the reaction H2O2* → OOH* + H* on Ir(111) precovered with 7.8 CO per nm² (1.03 nm² cell) was studied in r²SCAN+rVV10//rev-vdW-DF2 (remark: the same calculation in rev-vdW-DF2 missed its lab check on clean surfaces' barriers; the layer rearranges into a higher form than its reference, and a lower one may exist), where its forward activation barrier from the adsorbed reactant equals 0.64 eV.
Within ωB97M-V/SMD//B3LYP-D4, the cleavage of the Al–N bond by aqueous F⁻ in the AlF2(H2O)-NHAl(OH)2(H2O) cluster model of AlN (3 extra explicit H2O, [etchant] = 1 M, incoming ligand coordinates to the metal first) (remark: this method missed its lab check; includes the metal's uptake of water; the metal may hold too few waters; forms with a further bridge, which can be much lower, were left out) is found to have an electronic energy change on forming the reactant complex from the isolated reactants of -110.1 kJ/mol, an electronic energy of TS1 (Al–F bond formation and 2 H transfers) relative to the separated reactants of -67.1 kJ/mol, a reaction intermediate electronic energy (bond not yet cleaved, incoming non-water group coordinated to the metal, zero at infinitely separated reactants) of -131.9 kJ/mol, an electronic energy of TS2 (Al-N bond cleavage) relative to the separated reactants of -71.1 kJ/mol and an E_el(product complex) − E_el(separated reactants) of -152.7 kJ/mol.
Within DFT-LDA, O-doped wurtzite Al0.75Sc0.25N with O on 6.25% of anion sites and charge-compensating vacancies on 2.08% of cation sites ((0001) epitaxial film, biaxial strain of -1%, alloy modelled by one Al35Sc12N45O3 SQS, spatially uniform P reversal passing through hexagonal BN-like layers) (remark: not checked against measurements) is found to have a polarization switching barrier of 308.9 meV per formula unit and a reaction energy of polarization switching, E_final − E_initial, without dopant rearrangement of 9.4 meV per formula unit.
Within HSE06 on r²SCAN geometries, an O atom (bonded to 1 In, 1 Ga and 1 Zn; 2.72 Å from the defect) at interstitial H (charge -1; as a hydroxyl; nearest metals Ga at 2.5 Å, In at 2.7 Å, Ga at 2.9 Å, In at 2.9 Å and Ga at 3.1 Å) in amorphous In-Ga-Zn oxide (In:Ga:Zn = 2:3:1) (remark: such values missed their lab check; a learned potential made the glass; metals trap two of the electrons, and in HSE06 such forms are almost never as stable as charge +1) is found to have a ¹⁷O quadrupole coupling constant (C_Q) of 4.31 MHz.